Relaxed structures from a DFT study of Te on P's site at the P core of the Lomer edge dislocation in GaP (F-43m)

They can include metastable forms and reference structures, such as a clean host or a free molecule. Learned potentials proposed many of the starting structures, and made any amorphous part.

The defect in the dipole's cell (Ga280P279Te, charge +1), relaxed in r2SCAN:
560
Lattice="19.1433 -19.3605 -1.9294 19.1434 19.3605 1.9258 0 0 15.4207" pbc="T T T"
Ga 19.574 -6.05 -0.233
Ga 19.169 -17.31 -0.002
P 17.363 -15.877 -0.004
P 21.186 -15.927 -0.004
Ga 19.657 -11.8 0.002
Ga 23.526 -11.843 -0.019
Ga 15.878 -11.705 -0.018
Ga 12.137 -11.511 -0.003
P 25.505 -10.465 -0.006
P 17.802 -10.38 -0.037
P 21.617 -10.433 -0.039
P 10.203 -10.254 -0.002
P 14.071 -10.265 -0.003
Ga 8.29 -6.413 -0.001
Ga 12.11 -6.411 -0.004
Ga 15.856 -6.311 -0.018
Ga 23.464 -6.212 -0.018
Ga 27.388 -6.128 -0.005
Ga 31.329 -6.13 -0.003
P 10.201 -5.157 -0.002
P 6.456 -5.023 -0.001
P 13.947 -5.02 -0.002
P 17.609 -4.795 -0.027
P 21.497 -4.784 -0.021
P 25.359 -4.769 -0.003
P 33.349 -4.773 -0.003
P 29.355 -4.658 -0.003
Ga 8.993 -1.191 -0.002
Ga 11.414 -1.186 -0.001
Ga 5.325 -0.794 -0.001
Ga 15.082 -0.776 -0.003
Ga 1.469 -0.719 0
Ga 18.942 -0.697 -0.009
Ga 22.831 -0.658 -0.003
Ga 35.87 -0.675 -0.004
Ga 26.781 -0.573 -0.003
Ga 31.918 -0.58 -0.003
P 18.787 -18.652 1.926
Ga 21.405 -14.568 1.925
Ga 17.575 -14.524 1.926
P 19.543 -13.158 1.926
P 23.414 -13.213 1.925
P 15.831 -13.006 1.926
Ga 17.612 -9.158 1.925
Ga 21.832 -9.173 1.925
Ga 10.19 -8.966 1.926
Ga 14.025 -8.973 1.926
Ga 25.538 -9.037 1.925
P 8.264 -7.701 1.927
P 12.117 -7.698 1.926
P 15.901 -7.617 1.926
Te 19.703 -7.583 1.925
P 23.588 -7.611 1.925
P 27.444 -7.563 1.925
Ga 10.204 -3.879 1.927
Ga 6.574 -3.716 1.927
Ga 13.831 -3.711 1.926
Ga 17.461 -3.449 1.925
Ga 21.275 -3.426 1.925
Ga 25.225 -3.369 1.925
Ga 33.48 -3.376 1.925
Ga 29.355 -3.226 1.925
P 8.448 -2.428 1.926
P 11.959 -2.425 1.927
P 4.917 -2.129 1.927
P 15.485 -2.119 1.925
P 19.283 -2.046 1.926
P 23.145 -2.026 1.925
P 35.557 -2.036 1.924
P 27.152 -1.927 1.925
P 31.549 -1.932 1.925
Ga 7.864 1.826 1.927
Ga 12.555 1.836 1.926
Ga 3.89 2.005 1.927
Ga 16.529 2.02 1.925
Ga 20.389 2.067 1.925
Ga 24.174 2.125 1.925
Ga 34.523 2.111 1.923
Ga 27.698 2.576 1.925
Ga 30.996 2.569 1.925
P 10.213 2.983 1.926
P 5.994 3.324 1.925
P 14.426 3.332 1.926
P 18.375 3.444 1.926
P 22.194 3.496 1.926
P 25.758 3.775 1.925
P 32.94 3.763 1.923
P 29.35 4.119 1.925
Ga 8.284 7.406 1.925
Ga 12.155 7.412 1.926
Ga 16.069 7.555 1.926
Ga 19.903 7.59 1.926
Ga 23.648 7.693 1.925
Ga 27.408 7.854 1.924
P 10.216 8.879 1.926
P 14.07 8.902 1.926
P 17.967 8.972 1.926
P 21.737 9.026 1.925
P 25.479 9.101 1.925
Ga 16.111 13.149 1.926
Ga 19.966 13.138 1.926
Ga 23.684 13.051 1.925
P 18.09 14.532 1.926
P 21.899 14.52 1.926
Ga 19.658 -11.8 3.849
Ga 19.169 -17.31 3.854
P 17.364 -15.877 3.855
P 21.186 -15.927 3.854
Ga 23.526 -11.843 3.87
Ga 15.879 -11.705 3.871
Ga 12.137 -11.511 3.855
P 25.505 -10.465 3.856
P 17.802 -10.379 3.888
P 21.617 -10.433 3.889
P 10.203 -10.254 3.855
P 14.071 -10.265 3.855
Ga 8.29 -6.413 3.855
Ga 12.109 -6.411 3.857
Ga 15.855 -6.312 3.87
Ga 23.464 -6.212 3.868
Ga 27.389 -6.128 3.855
Ga 31.329 -6.13 3.853
P 10.201 -5.156 3.855
P 6.456 -5.023 3.855
P 13.947 -5.02 3.854
P 17.608 -4.794 3.877
P 21.498 -4.784 3.872
P 25.359 -4.769 3.853
P 33.349 -4.773 3.852
P 29.355 -4.658 3.853
Ga 8.993 -1.191 3.854
Ga 11.414 -1.186 3.854
Ga 5.324 -0.794 3.855
Ga 15.082 -0.777 3.855
Ga 1.47 -0.719 3.855
Ga 18.942 -0.697 3.86
Ga 22.831 -0.658 3.854
Ga 35.87 -0.675 3.852
Ga 26.781 -0.573 3.853
Ga 31.918 -0.579 3.852
P 7.425 0.514 3.854
P 12.983 0.519 3.854
P 3.52 0.663 3.855
P 16.892 0.673 3.854
P 20.771 0.721 3.854
P 24.658 0.791 3.852
P 34.043 0.78 3.852
P 28.227 1.295 3.852
P 30.467 1.289 3.852
Ga 10.216 4.447 3.854
Ga 6.163 4.702 3.854
Ga 14.268 4.715 3.854
Ga 18.163 4.811 3.854
Ga 21.975 4.857 3.853
Ga 25.658 5.096 3.852
Ga 33.033 5.082 3.852
Ga 29.347 5.365 3.852
P 8.255 5.964 3.854
P 12.172 5.968 3.854
P 16.154 6.159 3.854
P 20.016 6.223 3.853
P 23.721 6.369 3.852
P 27.417 6.573 3.852
P 31.281 6.569 3.852
Ga 10.228 10.321 3.854
Ga 14.083 10.333 3.854
Ga 17.963 10.361 3.854
Ga 21.733 10.365 3.853
Ga 25.483 10.393 3.853
P 16.032 11.746 3.854
P 23.607 11.737 3.853
P 12.151 11.795 3.854
P 19.868 11.77 3.853
Ga 18.274 15.905 3.854
Ga 22.093 15.876 3.853
P 20.273 17.294 3.853
Ga 19.573 -6.048 4.083
P 18.787 -18.652 5.782
Ga 21.4 -14.565 5.783
Ga 17.581 -14.52 5.783
P 23.417 -13.222 5.794
P 19.544 -13.149 5.785
P 15.826 -13.015 5.795
Ga 10.201 -8.964 5.782
Ga 14.056 -8.972 5.784
Ga 17.805 -8.994 5.792
Ga 21.617 -8.994 5.791
Ga 25.499 -9.032 5.783
P 8.27 -7.703 5.782
P 12.136 -7.703 5.782
P 15.936 -7.625 5.789
P 19.687 -7.598 5.829
P 23.541 -7.613 5.788
P 27.423 -7.565 5.781
Ga 10.202 -3.879 5.783
Ga 6.574 -3.716 5.782
Ga 13.829 -3.71 5.784
Ga 17.439 -3.44 5.81
Ga 21.299 -3.411 5.805
Ga 25.229 -3.367 5.783
Ga 33.48 -3.376 5.78
Ga 29.356 -3.225 5.781
P 8.447 -2.427 5.782
P 11.957 -2.425 5.782
P 4.916 -2.129 5.783
P 15.474 -2.108 5.79
P 19.281 -2.052 5.786
P 23.159 -2.009 5.789
P 35.557 -2.036 5.78
P 27.155 -1.925 5.78
P 31.55 -1.931 5.78
Ga 7.863 1.826 5.782
Ga 12.555 1.837 5.782
Ga 3.89 2.006 5.784
Ga 16.528 2.02 5.783
Ga 20.389 2.068 5.782
Ga 24.175 2.125 5.781
Ga 34.523 2.111 5.78
Ga 27.698 2.576 5.78
Ga 30.996 2.569 5.78
P 10.213 2.983 5.782
P 5.994 3.324 5.783
P 14.425 3.332 5.782
P 18.374 3.444 5.781
P 22.194 3.497 5.781
P 25.758 3.776 5.78
P 32.94 3.764 5.781
P 29.35 4.119 5.78
Ga 8.284 7.406 5.784
Ga 12.155 7.412 5.782
Ga 16.069 7.555 5.782
Ga 19.903 7.59 5.781
Ga 23.648 7.693 5.78
Ga 27.408 7.854 5.78
P 10.216 8.879 5.782
P 14.07 8.902 5.782
P 17.967 8.972 5.781
P 21.737 9.026 5.78
P 25.479 9.101 5.78
Ga 16.111 13.149 5.782
Ga 19.966 13.138 5.781
Ga 23.684 13.051 5.78
P 18.09 14.532 5.781
P 21.899 14.52 5.781
Ga 19.17 -17.309 7.71
P 17.365 -15.875 7.71
P 21.185 -15.926 7.71
Ga 19.656 -11.777 7.709
Ga 23.501 -11.811 7.71
Ga 15.901 -11.676 7.712
Ga 12.141 -11.509 7.71
P 25.497 -10.46 7.71
P 21.595 -10.393 7.709
P 10.206 -10.254 7.709
P 14.074 -10.264 7.71
P 17.818 -10.343 7.71
Ga 8.292 -6.413 7.71
Ga 12.114 -6.412 7.71
Ga 15.864 -6.302 7.715
Ga 19.589 -6.205 7.739
Ga 23.454 -6.2 7.714
Ga 27.384 -6.127 7.709
Ga 31.326 -6.129 7.708
P 10.204 -5.159 7.709
P 6.457 -5.024 7.71
P 13.949 -5.02 7.71
P 17.65 -4.831 7.713
P 21.47 -4.818 7.712
P 25.358 -4.768 7.709
P 33.348 -4.774 7.707
P 29.353 -4.658 7.708
Ga 8.993 -1.191 7.71
Ga 11.413 -1.185 7.71
Ga 5.324 -0.794 7.71
Ga 15.077 -0.772 7.716
Ga 1.469 -0.719 7.71
Ga 18.943 -0.698 7.713
Ga 35.87 -0.675 7.707
Ga 22.835 -0.65 7.715
Ga 26.782 -0.572 7.708
Ga 31.918 -0.579 7.708
P 7.425 0.514 7.71
P 12.98 0.522 7.711
P 3.519 0.663 7.711
P 16.891 0.674 7.71
P 20.771 0.722 7.71
P 24.662 0.797 7.711
P 34.044 0.78 7.708
P 28.228 1.296 7.707
P 30.468 1.29 7.708
Ga 10.216 4.448 7.71
Ga 6.165 4.699 7.715
Ga 14.267 4.716 7.709
Ga 18.163 4.812 7.709
Ga 21.975 4.858 7.708
Ga 25.658 5.098 7.707
Ga 33.029 5.078 7.713
Ga 29.346 5.365 7.708
P 8.254 5.964 7.711
P 12.171 5.968 7.71
P 16.154 6.16 7.709
P 20.016 6.224 7.708
P 23.722 6.37 7.708
P 27.417 6.574 7.708
P 31.281 6.568 7.709
Ga 10.216 10.323 7.71
Ga 14.078 10.333 7.709
Ga 17.962 10.361 7.709
Ga 21.734 10.365 7.708
Ga 25.487 10.394 7.708
P 16.029 11.746 7.709
P 23.61 11.736 7.708
P 12.144 11.795 7.709
P 19.868 11.77 7.709
Ga 18.274 15.905 7.709
Ga 22.092 15.876 7.709
P 20.273 17.294 7.709
P 18.787 -18.653 9.636
Ga 21.399 -14.558 9.636
Ga 17.581 -14.514 9.636
P 23.408 -13.206 9.635
P 19.543 -13.144 9.636
P 15.834 -13.001 9.636
Ga 10.203 -8.963 9.637
Ga 14.062 -8.968 9.636
Ga 17.817 -8.998 9.636
Ga 21.604 -8.998 9.635
Ga 25.491 -9.026 9.635
P 8.271 -7.703 9.637
P 12.138 -7.703 9.636
P 15.943 -7.625 9.636
P 19.689 -7.596 9.636
P 23.533 -7.612 9.635
P 27.421 -7.565 9.635
Ga 10.205 -3.88 9.637
Ga 6.574 -3.717 9.637
Ga 13.832 -3.708 9.636
Ga 17.457 -3.466 9.636
Ga 21.286 -3.436 9.636
Ga 25.226 -3.365 9.635
Ga 33.48 -3.377 9.635
Ga 29.354 -3.225 9.635
P 8.448 -2.429 9.636
P 11.958 -2.424 9.637
P 4.917 -2.129 9.638
P 15.488 -2.118 9.636
P 19.281 -2.056 9.636
P 23.147 -2.023 9.636
P 35.557 -2.037 9.634
P 27.154 -1.925 9.635
P 31.55 -1.932 9.635
Ga 7.864 1.825 9.639
Ga 12.55 1.84 9.637
Ga 3.888 2.006 9.639
Ga 16.528 2.022 9.636
Ga 20.389 2.07 9.636
Ga 24.176 2.131 9.636
Ga 34.525 2.111 9.635
Ga 27.697 2.577 9.635
Ga 30.995 2.567 9.637
P 10.211 2.984 9.637
P 5.994 3.322 9.641
P 14.424 3.333 9.637
P 18.374 3.446 9.636
P 22.194 3.499 9.636
P 25.759 3.78 9.635
P 32.939 3.761 9.639
P 29.351 4.119 9.636
Ga 8.277 7.41 9.638
Ga 12.151 7.414 9.637
Ga 16.068 7.556 9.637
Ga 19.903 7.591 9.636
Ga 23.649 7.694 9.635
Ga 27.41 7.855 9.636
P 10.211 8.88 9.637
P 14.068 8.903 9.637
P 17.966 8.972 9.636
P 21.738 9.026 9.636
P 25.48 9.102 9.636
Ga 16.11 13.149 9.637
Ga 19.966 13.138 9.636
Ga 23.685 13.05 9.636
P 18.089 14.531 9.636
P 21.9 14.519 9.636
Ga 19.589 -6.205 11.531
Ga 19.17 -17.309 11.563
P 17.365 -15.875 11.561
P 21.185 -15.927 11.561
Ga 19.656 -11.777 11.562
Ga 23.501 -11.811 11.561
Ga 15.901 -11.676 11.561
Ga 12.14 -11.509 11.563
P 25.497 -10.46 11.561
P 21.595 -10.393 11.561
P 10.206 -10.253 11.564
P 14.074 -10.264 11.562
P 17.818 -10.343 11.561
Ga 8.292 -6.413 11.564
Ga 12.114 -6.412 11.563
Ga 15.864 -6.302 11.557
Ga 23.454 -6.2 11.556
Ga 27.384 -6.127 11.562
Ga 31.326 -6.129 11.562
P 10.204 -5.159 11.564
P 6.457 -5.024 11.565
P 13.949 -5.02 11.563
P 17.65 -4.831 11.558
P 21.47 -4.818 11.56
P 25.358 -4.767 11.561
P 33.348 -4.774 11.562
P 29.353 -4.658 11.562
Ga 8.993 -1.193 11.564
Ga 11.413 -1.186 11.564
Ga 5.324 -0.794 11.565
Ga 15.077 -0.772 11.556
Ga 1.469 -0.719 11.565
Ga 18.942 -0.698 11.559
Ga 35.871 -0.676 11.562
Ga 22.834 -0.65 11.556
Ga 26.78 -0.573 11.562
Ga 31.918 -0.58 11.562
P 7.426 0.511 11.565
P 12.98 0.522 11.562
P 3.519 0.662 11.566
P 16.891 0.674 11.562
P 20.77 0.722 11.562
P 24.661 0.797 11.561
P 34.044 0.779 11.562
P 28.226 1.295 11.563
P 30.465 1.287 11.563
Ga 10.213 4.449 11.565
Ga 6.157 4.709 11.565
Ga 14.266 4.716 11.564
Ga 18.163 4.813 11.564
Ga 21.975 4.859 11.564
Ga 25.658 5.098 11.564
Ga 33.037 5.087 11.562
Ga 29.348 5.366 11.563
P 8.251 5.966 11.565
P 12.17 5.969 11.565
P 16.153 6.16 11.564
P 20.016 6.224 11.564
P 23.722 6.37 11.563
P 27.418 6.574 11.564
P 31.282 6.569 11.562
Ga 10.213 10.324 11.565
Ga 14.077 10.334 11.564
Ga 17.962 10.361 11.564
Ga 21.734 10.365 11.563
Ga 25.488 10.394 11.563
P 16.029 11.746 11.564
P 23.61 11.736 11.563
P 12.143 11.795 11.564
P 19.868 11.77 11.564
Ga 18.274 15.905 11.564
Ga 22.093 15.875 11.564
P 20.273 17.293 11.564
P 19.687 -7.599 13.441
P 18.787 -18.652 13.491
Ga 21.4 -14.565 13.489
Ga 17.581 -14.52 13.489
P 23.417 -13.222 13.477
P 19.544 -13.149 13.487
P 15.825 -13.015 13.478
Ga 10.201 -8.963 13.492
Ga 14.056 -8.972 13.489
Ga 17.805 -8.994 13.479
Ga 21.618 -8.995 13.479
Ga 25.499 -9.032 13.488
P 8.27 -7.703 13.492
P 12.136 -7.703 13.491
P 15.936 -7.625 13.483
P 23.541 -7.613 13.483
P 27.423 -7.565 13.489
Ga 10.202 -3.879 13.491
Ga 6.574 -3.717 13.492
Ga 13.829 -3.71 13.489
Ga 17.438 -3.44 13.462
Ga 21.299 -3.41 13.466
Ga 25.229 -3.367 13.487
Ga 33.481 -3.377 13.49
Ga 29.356 -3.225 13.489
P 8.447 -2.428 13.492
P 11.957 -2.425 13.492
P 4.916 -2.129 13.493
P 15.474 -2.108 13.482
P 19.28 -2.052 13.486
P 23.159 -2.009 13.483
P 35.557 -2.037 13.49
P 27.155 -1.925 13.49
P 31.55 -1.932 13.49
Ga 7.864 1.825 13.491
Ga 12.554 1.837 13.491
Ga 3.889 2.006 13.492
Ga 16.528 2.021 13.489
Ga 20.389 2.068 13.489
Ga 24.174 2.125 13.491
Ga 34.525 2.111 13.489
Ga 27.697 2.576 13.49
Ga 30.995 2.567 13.488
P 10.212 2.983 13.492
P 5.995 3.322 13.489
P 14.425 3.332 13.492
P 18.374 3.445 13.491
P 22.194 3.497 13.491
P 25.757 3.776 13.491
P 32.939 3.76 13.486
P 29.35 4.119 13.49
Ga 8.277 7.41 13.492
Ga 12.151 7.414 13.492
Ga 16.068 7.556 13.492
Ga 19.903 7.591 13.491
Ga 23.649 7.694 13.491
Ga 27.41 7.856 13.491
P 10.211 8.88 13.492
P 14.068 8.903 13.492
P 17.966 8.972 13.492
P 21.738 9.026 13.491
P 25.48 9.102 13.491
Ga 16.111 13.149 13.492
Ga 19.966 13.138 13.491
Ga 23.685 13.05 13.491
P 18.09 14.531 13.492
P 21.9 14.519 13.491
P 7.425 0.514 15.419
P 12.983 0.519 15.419
P 3.52 0.663 15.42
P 16.892 0.673 15.418
P 20.771 0.72 15.417
P 24.658 0.791 15.419
P 34.043 0.779 15.416
P 28.227 1.295 15.418
P 30.467 1.289 15.418
Ga 10.216 4.448 15.419
Ga 6.165 4.699 15.415
Ga 14.267 4.715 15.419
Ga 18.163 4.812 15.419
Ga 21.975 4.857 15.419
Ga 25.657 5.096 15.418
Ga 33.029 5.078 15.412
Ga 29.346 5.365 15.417
P 8.254 5.964 15.418
P 12.171 5.968 15.419
P 16.154 6.159 15.419
P 20.016 6.223 15.419
P 23.721 6.369 15.418
P 27.417 6.573 15.418
P 31.281 6.568 15.416
Ga 10.216 10.323 15.419
Ga 14.078 10.333 15.419
Ga 17.962 10.361 15.419
Ga 21.734 10.365 15.419
Ga 25.487 10.394 15.418
P 16.029 11.746 15.419
P 23.609 11.736 15.418
P 12.144 11.795 15.419
P 19.868 11.77 15.419
Ga 18.274 15.905 15.419
Ga 22.092 15.875 15.419
P 20.273 17.293 15.419
